Formula	Space group	Method	Result	expt.
PdZr2S4	Pm	r2SCAN, averaged at 300 K	mean hole effective mass m_h* 0.83 m_0	-
MgZnSi2O6	Pbcn, No. 60	r2SCAN, averaged at 300 K	mean hole effective mass m_h* 10.88 m_0	-
chalcopyrite AgGaSe2	I-42d	r2SCAN+rVV10, averaged at 300 K	mean hole effective mass m_h* 0.55 m_0	-
RbIn4Br5 (rubidium indium bromide)	P4/mmm, No. 123	r2SCAN+rVV10, averaged at 300 K	mean hole effective mass m_h* 0.58 m_0	-
β-indium monoselenide	-	r2SCAN, averaged at 300 K	mean hole effective mass m_h* 0.30 m_0	InSe (hexagonal): hole mass = 0.5 m_e (in the basal plane)
Lu2O2Se	P-3m1	a calculation of effective masses (r2SCAN on HSE06's structure, without spin-orbit coupling)	mean hole effective mass m_h* 0.73 m_0; m*_DOS,e 0.45 m_0; electron effective mass in the lightest direction 0.44 m_0; electron effective mass in the heaviest direction 0.45 m_0; splitting between the lowest and next conduction bands at the conduction band minimum 1.93 eV; density of states effective mass of holes m_dh 2.05 m_0	-
NaTh2As3 (sodium thorium arsenide)	Immm, No. 71	r2SCAN+rVV10, averaged at 300 K	mean hole effective mass m_h* 0.57 m_0	-
Li2SrTa2O7 (lithium strontium tantalum oxide)	I4/mmm, No. 139	r2SCAN, averaged at 300 K	mean hole effective mass m_h* 2.55 m_0	-
RbAgTe (rubidium silver telluride)	P4/nmm, No. 129	r2SCAN+rVV10, averaged at 300 K	mean hole effective mass m_h* 0.71 m_0	-
Cu2SiSeS2	Imm2, No. 44	r2SCAN, averaged at 300 K	mean hole effective mass m_h* 0.85 m_0	-
ScSeBr	Pmmn, No. 59	a calculation of effective masses (r2SCAN on HSE06+D3's structure, without spin-orbit coupling)	mean hole effective mass m_h* 0.57 m_0; m*_DOS,e 2.34 m_0; electron effective mass in the lightest direction 0.94 m_0; electron effective mass in the heaviest direction 1.75 m_0; splitting between the lowest and next conduction bands at the conduction band minimum 0.00 eV; density of states effective mass of holes m_dh 1.22 m_0	-
zinc sulfide	P42/mnm, No. 136	a calculation of effective masses (r2SCAN on HSE06's structure, without spin-orbit coupling)	mean hole effective mass m_h* 1.35 m_0; m*_DOS,e 0.209 m_0; electron effective mass in the lightest direction 0.199 m_0; electron effective mass in the heaviest direction 0.223 m_0; splitting between the lowest and next conduction bands at the conduction band minimum 1.18 eV; density of states effective mass of holes m_dh 2.414 m_0	ZnS (hexagonal (C6v)): electron mass = 0.28 m_e (single crystal); ZnS (phase not stated): hole mass = 0.58 m_e
Ba3SnS4	R3m	r2SCAN+rVV10, averaged at 300 K	mean hole effective mass m_h* 0.44 m_0	-
rock-salt calcium telluride	Fm-3m, No. 225	r2SCAN, averaged at 300 K	mean hole effective mass m_h* 0.611 m_0	-
2H-tin disulfide	P-3m1, No. 164	a calculation of effective masses (r2SCAN on HSE06+D3's structure, without spin-orbit coupling)	mean hole effective mass m_h* 0.80 m_0; m*_DOS,e 1.50 m_0; electron effective mass in the lightest direction 0.36 m_0; electron effective mass in the heaviest direction 0.58 m_0; splitting between the lowest and next conduction bands at the conduction band minimum 3.39 eV; density of states effective mass of holes m_dh 2.92 m_0	-
Zn2BeTe3	Cc	r2SCAN, averaged at 300 K	mean hole effective mass m_h* 0.508 m_0	-